First-principles data

compound; case; method; remark; minimum log10 ratio of the uptake rate on Mo(110) to that on Ta₂O₅ at 250 °C; upper limit of the common logarithm of the uptake rate on Mo(110) divided by that on Ta₂O₅, 250 °C
pair of bare Mo(110) and, as its reference, amorphous Ta₂O₅ with 4.7 OH/nm²; "initial uptake of MoCl5 after the inhibitor ethanol (100 Pa; a layer with a one-molecule gap in each cell wherever it stays), p_precursor = 10 Pa"; transition-state theory on optB88-vdW//r2SCAN+rVV10 (no better than guessing on published processes); "r2SCAN+rVV10 missed its lab check on sticking probabilities; first steps on ideal surfaces, not a film's selectivity; one patch of a glass that a learned potential made; the limits are for a further step that takes 1 s or no time; the slab has a lower form; this approach missed its lab check on selectivity; uptake on Mo(110) is rough; uptake on Ta2O5 is rough"; 1.6; 2.6